Computed values

Compound  Symmetry  Method  Remark  Result
TlAg2OsCl8  P-1, triclinic  r2SCAN+rVV10  -  mean net atomic charge of Tl from Bader analysis 0.80 e; mean net atomic charge of Ag from Bader analysis 0.66 e; mean net atomic charge of Os from Bader analysis 1.61 e; mean net atomic charge of Cl from Bader analysis -0.47 e
MoPdPt  Imm2, orthorhombic  DFT-r2SCAN  -  formation energy per atom -0.3 eV per atom
rock-salt ZrC  -  DFT-r2SCAN  -  reflectivity for light of wavelength 450 nm 39 %; reflectivity for light of wavelength 550 nm 43 %; reflectivity for light of wavelength 633 nm 46 %; reflectivity for light of wavelength 650 nm 46 %
LaHfAs2  R-3m, rhombohedral  DFT-r2SCAN  metallic, and in good metals electrons carry most of the heat  electronic thermal conductivity κe at room temperature estimated using the Wiedemann-Franz law 33 W m⁻¹ K⁻¹; K/G 1.68; longitudinal sound velocity vL 4.65 km s⁻¹; vt 2.68 km s⁻¹; average elastic wave velocity vm 2.97 km s⁻¹; T_Debye 307 K; glass limit of κ_lat 0.67 W m⁻¹ K⁻¹
Nb6AlTe  Pm-3, cubic  DFT-r2SCAN  -  nearest-neighbour Nb–Nb distance 2.57 angstrom; nearest-neighbour bond length d(Nb–Al) 2.91 angstrom; nearest-neighbour bond length d(Nb–Te) 2.93 angstrom
NpSn2S4  Cmmm, orthorhombic  r2SCAN+rVV10  -  electronic density of states N(EF) with SO coupling 0.07 per eV per atom
MgMn(OH)2Cl2  P3m1, trigonal  r2SCAN+U+rVV10  -  magnetization M 0.0 Bohr magnetons per atom
TlCePdSe3  P2_1/m, monoclinic  r2SCAN+rVV10  -  computed band gap with SOC 0.00 eV